HSE06-D3(BJ)//r2SCAN+rVV10 run on hydroxylated wurtzite ZnO(0001), with 5.6 bridging OH per nm², reaction O-H* + SiH3(NiPr2) → O-SiH3* + HNiPr2 (first ligand exchange), 1.08 nm² cell (remark: r2SCAN+rVV10 missed its lab check on barriers; a barrierless path may exist; a higher saddle may lie on the way; other bonds change too; the path ends above the lowest product, and the step's own rise may be far lower; the polar slab has an unscreened field) finished: E_a,overall incl. desorption (largest energy increase from any state to a later one) = 1.44 eV
rev-vdW-DF2//r2SCAN+rVV10 run on bare hexagonal La2O3(0001), etch step *OH + *OH → *O + H2O(g) (H2O forming from OH and a neighbouring OH; once the site has reacted with 2 HBr), 1.20 nm² cell (remark: not checked against measurements; a higher saddle may lie on the way; includes a rearrangement after desorption; the initial surface may have a lower form) finished: effective activation energy E_a,eff (largest rise from any state to any subsequent state, desorption included) = 1.42 eV
rev-vdW-DF2//r2SCAN+rVV10 run on Ge(100)-(2×1):H, one H per surface dimer atom, reaction Ge-H* + Ti(OiPr)4 → Ge-Ti(OiPr)3* + iPrOH (ligand exchange on a hydrogen-ended surface), surface supercell of 1.28 nm² (remark: not checked against measurements; the saddle may be that of another motion) finished: E_a,overall incl. desorption (largest energy increase from any state to a later one) = 0.83 eV
RPBE//r2SCAN+rVV10 run on hydroxylated α-Al2O3 (0001) with a bridging OH density of 15.3 nm⁻², reaction O-H* + O-Ga(OH)2* → (O)2Ga(OH)* + H2O (condensation; following O-H* + GaMe3 → O-GaMe2* + CH4 and then O-GaMe2* + H2O → O-GaMe(OH)* + CH4 and then O-GaMe(OH)* + H2O → O-Ga(OH)2* + CH4; the grafted Ga is bonded to one O and one OH of the surface), simulation cell of area 1.37 nm² (remark: not checked against measurements; the path ends above the lowest product, and the step's own rise may be far lower) finished: overall ΔE‡ including the desorption step (greatest rise from any state to any that follows it) = 0.87 eV
rev-vdW-DF2//r2SCAN+rVV10 run on β-Si3N4(10-10) with surface group densities of 4.5 nm⁻² for NH2 and 4.5 nm⁻² for NH, etch step (*N)3Si(NH2) + HF(g) + H2O(g) → (*N)3SiF + H2O(g) + NH3(g) (HF replacing NH2, with H2O as the proton's relay), in-plane cell area of 1.32 nm² (remark: r2SCAN+rVV10 missed its lab check on barriers; a better way to the gas may need less) finished: effective activation energy E_a,eff (largest rise from any state to any subsequent state, desorption included) = 1.06 eV
HSE06-D3(BJ)//r2SCAN+rVV10 run on F-terminated β-Ga2O3(010) (11.6 F/nm²), ligand transfer F* + TiCl4 → Cl* + TiFCl3, which hands Cl to a top Ga atom (originally bonded to 3 F and 2 O), cell area 1.37 nm² (remark: r2SCAN+rVV10 missed its lab check on barriers; a higher saddle may lie on the way; a lower path may exist; a more strongly bound state lies off this path; the saddle may be that of another motion; the surface is metastable, as it has a lower form) finished: E_a,overall (largest rise from any state to a later one, incl. desorption) = 1.22 eV
r2SCAN+rVV10 run on amorphous-phase AlF3, ligand transfer F* + Al(CH3)3 → CH3* + AlF(CH3)2, which hands CH3 to a top Al atom (originally bonded to 5 F), cell area 1.39 nm² (remark: this method missed its lab check on barriers; a higher saddle may lie on the way; a more strongly bound state lies off this path; one site of one small amorphous model) finished: E_a,overall (largest rise from any state to a later one, incl. desorption) = 1.30 eV
rev-vdW-DF2 run on inward diffusion of O at the Al-terminated RuAl(100) surface, the most weakly bound atom of an adsorbed layer of 9.8 O atoms/nm² (7 per cell), with the others left on the surface, from its most stable site on the surface to that up to 2.15 Å deep (remark: not checked against measurements; the layer reconstructs the surface, and other reconstructions may be lower; a whole plane shifted sideways, so it may depend on the slab's size; the saddle leads to a state with another adatom moved) finished: E_a (overall, without ZPE) = 1.06 eV
RPBE on rescaled rev-vdW-DF2 geometries run on hydrogen ingress at the Si/Ti-terminated (210) face of TiSi, axes b < c < a, the most weakly bound atom of an adsorbed layer of 10.3 H atoms/nm² (10 per cell), with the others left on the surface, from its most stable site on the surface to that up to 2.15 Å deep (remark: not checked against measurements; the saddle leads to a state with another adatom moved) finished: E_a (overall, without ZPE) = 0.62 eV
RPBE on rescaled rev-vdW-DF2 geometries run on penetration of atomic nitrogen into the silicon-terminated (10-12) surface of TaSi2, weakest-bound atom of a 4.9 atoms/nm² N adlayer (5 per supercell), from its preferred adsorption site to its preferred subsurface site in the top 2.15 Å, others still adsorbed (remark: not checked against measurements) finished: E_a (overall, without ZPE) = 0.99 eV
r2SCAN+rVV10 on rescaled rev-vdW-DF2 geometries run on inward migration of N at the Si-terminated t-WSi2(112) surface, weakest-bound of 8 N adatoms per supercell (9.7 atoms/nm²), from its preferred subsurface site in the top 2.15 Å to its preferred site 2.15 to 4.3 Å below the surface, others still adsorbed (remark: not checked against measurements; the layer reconstructs the surface, and other reconstructions may be lower) finished: E_a (overall, without ZPE) = 3.36 eV
rev-vdW-DF2//r2SCAN+rVV10 run on 5-coordinated surface site of GaF3 (01-12), ligand transfer F* + SiCl4 → Cl* + SiFCl3, which hands Cl to a top Ga atom (originally bonded to 5 F), cell area 2.01 nm² (remark: r2SCAN+rVV10 missed its lab check on barriers; a more strongly bound state lies off this path) finished: E_a,overall (largest rise from any state to a later one, incl. desorption) = 0.38 eV